Calculated properties

| Crystal | Symmetry | Functional | Result |
|---|---|---|---|
| tetragonal BiBrO₄Sc₂ | P4/mmm | PBE | second-order elastic constant C13 53.12 GPa; second-order elastic constant C33 151.1 GPa; second-order elastic constant C44 4.99 GPa; ν_VRH 0.387 |
| NaScSTe | R3m | LDA | second-order elastic constant C13 26.18 GPa; second-order elastic constant C33 69.70 GPa; second-order elastic constant C44 27.14 GPa; ν_VRH 0.236; aggregate compressional wave velocity VP 4.618 km s⁻¹; transverse elastic wave velocity in the polycrystal 2.715 km s⁻¹ |